Task: estimate the r2SCAN on HSE06 geometries result for the Cl-Sc pair ($\mathrm{Cl_{O}}$–$\mathrm{Sc_{Zr}}$) in monoclinic zirconia (charge +1, spin 1/2, on the O site with 3 Zr at a mean 2.09 Å, about C1 symmetry, nucleus: Cl with 3 O at 2.40 to 2.73 Å, 1 Sc at 2.41 Å and 3 Zr at 2.54 to 3.09 Å, part of the defect, 2.4 Å from the atom with the most spin) (remark: this charge is never the stable one; the isotropic part lacks core polarization; in a test radical the isotropic part was over 25% off the all-electron value).
Answer: Fermi contact term for ³⁵Cl 66.7 MHz and axial part b of the chlorine-35 hyperfine interaction (where A∥ = a + 2b) 24.5 MHz

Q: What does r2SCAN on HSE06 geometries give for Be on Si's site next to Cl on C's site in 4H-SiC (P63mc) (4H polytype, charge 0, spin 1/2, on the hexagonal site of C and the quasi-cubic site of Si, about C1 symmetry, nucleus: Cl with 3 Si at 2.21 to 2.50 Å and 1 Be at 2.23 Å, part of the defect, 2.5 Å from the atom with the most spin) (remark: the isotropic part lacks core polarization; in a test radical the isotropic part was over 25% off the all-electron value)?
A: The Fermi contact term for ³⁵Cl is 47.8 MHz and the axial part b of the chlorine-35 hyperfine interaction (where A∥ = a + 2b) is 2.02 MHz.